Simulation summary

With GGA-PBEsol, we obtain for orthorhombic Ag₅CuSn₂ in #25 (uniaxial [100] strain of -1.5%) (remark: doubtful) a total energy per atom referenced to zero strain of 1.500 meV/atom.

With GGA-PBEsol, we obtain for orthorhombic Br₃CsCu₂ in #63 an electron effective mass of 0.30 m_e.

Calculations on NbWS4 in P-6m2 (+1% biaxial strain in the (0001) plane) with PBE+D3(BJ) yield a DOS within ~0.2 eV of EF of 0.434 states/eV per atom, a total energy per atom referenced to zero strain of 2.736 meV/atom and a mean biaxial stress (tension positive) of 2.643 GPa.

Calculations on monoclinic FeLiO₇P₂ in #4 with PBE+U yield a net spin moment of 0.0 μ_B/atom.

With GGA-PBEsol, we obtain for TaAs in I41md (+3% biaxial strain in the (110) plane, other dimensions held) an average nearest-neighbor distance of 2.622 angstrom, a minimum first-shell coordination distance d_min of As of 2.622 angstrom and a longest As–X distance (X = first-shell neighbor) of 2.690 angstrom.

Calculations on orthorhombic IrSi₂V in #26 (under biaxial strain of -2% in the (001) plane) with rev-vdW-DF2 yield a DOS within ~0.2 eV of EF of 0.519 states/eV per atom.

Calculations on orthorhombic CO₄Si in #65 (4 GPa) with PBE+D3(BJ) yield a longest O–X distance (X = first-shell neighbor) of 1.672 angstrom and a volumetric change of -5.188 %.

Calculations on tetragonal Ba₂O₉SrTi₃ in #99 (under biaxial strain of -1.6% in the (001) plane) with revPBE yield an electron effective mass of 0.67 m_e.

Calculations on AuGaCl4 in C2/m with PBE+D3(BJ) (remark: doubtful) yield a ∠(a, c) of the conventional cell of 102.8 °.

With vdW-DF-cx, we obtain for monoclinic Se₄V₃ in #12 (ISPIN = 1) a DOS within ~0.4 eV of EF of 0.836 states/eV per atom.

With GGA-PBE, we obtain for tetragonal BInSb₂ in #115 (under biaxial strain of +1% in the (001) plane) an a-axis lattice constant of 4.151 angstrom, a unit cell dimension c of 6.215 angstrom, a density ρ of 5.723 g/cm³, an average nearest-neighbor distance of 2.509 angstrom, a minimum first-shell coordination distance d_min of Sb of 2.412 angstrom and a longest Sb–X distance (X = first-shell neighbor) of 2.412 angstrom.

Calculations on rock-salt InN in Fm-3m with WC (remark: doubtful) yield a DOS within ~0.2 eV of EF of 0.009 states/eV per atom.

Calculations on orthorhombic K₂NbO₆Ta in #38 with GGA-PBEsol yield a cell volume per atom of 13 Å3/atom.

With DFT-LDA, we obtain for a 2D slab of S₂Sn an E_f of -0.4 eV/atom.

Calculations on stannite Cu₂Se₄SnZn (8 GPa) with r²SCAN yield a lowest optical phonon frequency at Γ (imaginary shown as negative) of 41.60 cm-1.

Calculations on orthorhombic B₂CoFe₃ in #42 with DFT-LDA yield a net spin moment of 1.1 μ_B/atom.